First-principles data

InGaSbAs (Pmm2, orthorhombic) by r²SCAN => atomic volume 28.7 Å³ per atom
Ga2Al3P5 (R3m), +2.4% uniaxial strain along [11-20] by PBEsol => atomic volume 20.6 Å³ per atom